First-principles data

With r2SCAN+D3(BJ), we obtain for Bi3S6Sb [No. 8] a mean distance from Sb to its 3 nearest neighbours of 2.590 Å and a mean distance from Bi to its 3 nearest neighbours of 2.636 Å.